DFT results

monoclinic HfO2, substitutional titanium impurity at the hafnium site complexed with a substitutional scandium impurity at the hafnium site, charge 0, spin 1/2, about C1 symmetry, nucleus: O with 2 Hf at 2.04 to 2.05 Å and 1 Sc at 2.12 Å, 2.7 Å from the atom with the most spin by hybrid DFT (HSE06) (remark: a lower, rearranged state exists) → atomic p spin population ρp (PAW sphere) 0.046 electrons